DFT results

splitting of surface-bound SiCl4 into adsorbed SiCl3 and one chlorine adatom on the silicon-terminated (10-12) face of TaSi2 precovered with 15.7 fluorine atoms per square nanometer, slab cell with a surface area of 1.53 nm² by optB88-vdW//rev-vdW-DF2 (remark: the same calculation in rev-vdW-DF2 missed its lab check on clean surfaces' barriers; the layer has a lower arrangement that the search missed; the barrier may be far too high, as the path may not begin at the reactant's lowest pose; the surface itself rearranges; counts from the reactant's rearranged layer; the top may be too high, as its layer is in a higher form than the reactant's; the search may have missed a lower arrangement of the layer; may include a further rebuilding of the surface; it binds differently on the clean surface) -> E_TS(covered) − E_TS(clean), both relative to the gas phase 1.53 eV
HfO2/SiO2 on Si(001), O atom (bonded to 1 Si at 1.56 Å and 1 Hf at 2.01 Å with an angle of 126°; 5.9 Å from the defect's centre; 0.1 Å into the amorphous HfO2 from the SiO2/HfO2 interface nearest the channel's upper face) at an O vacancy (charge 0; 0.9 Å into the amorphous SiO2 from the SiO2/HfO2 interface nearest the channel's upper face) in a stack by HSE (remark: one small model of the interface; includes a wider rearrangement of the stack; its carriers may lie in a trap of the stack's own; atoms move off their sites; a lower structure may be missing) -> ground-state intrinsic atomic orbital charge q_IAO of O -0.86 e
SiH2Cl2* → SiH2Cl* + Cl* on Si-terminated C54-TiSi2(111) with preadsorbed C6H6 at 1.7 nm⁻², slab cell with a surface area of 1.82 nm² by r2SCAN+rVV10//rev-vdW-DF2 (remark: the same calculation in rev-vdW-DF2 missed its lab check on clean surfaces' barriers; it may split as it lands; the saddle has no imaginary mode on a rigid slab) -> energy barrier for the surface reaction from the adsorbed initial state 0.31 eV
magnesium oxide, Mg-site Co, charge 0, spin 3/2, about D2h symmetry, nucleus: O with 5 Mg at 2.09 to 2.10 Å and 1 Co at 2.12 Å, 2.12 Å from the atom with the most spin, mean of 2 alike by DD-PBE0 on HSE06 geometries -> ¹⁷O Fermi contact term -11.0 MHz, anisotropic ¹⁷O hyperfine coupling constant b (A∥ = a + 2b) -2.36 MHz, ¹⁷O quadrupole coupling constant -1.04 MHz, net unpaired spin inside the atomic Voronoi polyhedron 0.042 electrons
clean (10-10) surface of wurtzite ZnO, surface Zn atom (bonded to 3 O, and to N of the adsorbate; 0.1 Å above the adsorbate-free surface's top heavy atom) beside the adsorbed product of the step SiH3* → SiH2* + H* (earlier: SiH3(NiPr2) dissociates at its bond to NiPr2), at a coverage of 0.75/nm² by r2SCAN ΔSCF on r2SCAN+rVV10 geometries (remark: its lab check passed, but had no case like this; the product may have lower forms) -> Zn 2p3/2 binding energy shift relative to the substrate peak -0.12 eV, initial-state term of ΔE_B(Zn 2p3/2) relative to the substrate line -0.08 eV, screening component of the substrate-referenced zinc 2p3/2 binding-energy shift -0.04 eV
BBr2NH2 + NH3 → BBr(NH2)2 + HBr (gas-phase protonolysis) by ωB97X-D3(BJ) -> entropy of the singlet transition state relative to the separated reactants at 298 K and 1 bar -143.3 J/(mol K), zero-point energy correction to the activation enthalpy from separated reactants (singlet pathway) 8.3 kJ/mol
six-coordinated surface site of ScF3(100), reaction Sc(OCH3)2* + F* + Si(CH3)3(OCH3)(g) → Sc(OCH3)3* + SiF(CH3)3(g) at a top Sc atom (originally bonded to 6 F), 1.62 nm² slab cell by ωB97M-V//r2SCAN+rVV10 (remark: not checked against measurements) -> reaction energy for uptake of the ligand 0.01 eV
amorphous GaZnO_x (Ga/Zn = 5/1), O atom (bonded to 3 Ga; 3.44 Å from the defect) at an O vacancy (charge 0; the missing O was bonded to 3 Ga; nearest metals Ga at 1.4 Å, Ga at 1.6 Å, Ga at 2.6 Å, Ga at 3.3 Å and Ga at 3.3 Å) by r²SCAN (remark: not checked against measurements; a learned potential made the glass; includes a lasting rearrangement of the glass; with the core hole its sign may differ) -> initial-state O 1s core-level shift (CLS) from the mean O binding energy in the defect-free film -0.18 eV, change in the atom's initial-state O 1s binding energy on introducing the defect -0.20 eV